Formula  Method  VBM of Th3N4 relative to BaCu2O2 [eV]  CBM of Th3N4 relative to BaCu2O2 [eV]
rhombohedral Th3N4(0001)/tetragonal BaCu2O2(112)  r²SCAN+rVV10 with HSE06 band edges  0.93  0.59